DFT results

formula	functional	remark	formation energy when neutral (Mo-rich, with Zr from hcp Zr and H from H2 gas) [eV]	formation energy when neutral (S-rich, with Zr from hcp Zr and H from H2 gas) [eV]
Zr_Mo–H_ad defect pair in a free-standing trigonal-prismatic (2H) MoS<sub>2</sub> monolayer	HSE06	the same atoms are lower as another defect; a lower bound, as the guest's own compounds aren't counted; not checked against measurements	-0.12	-3.05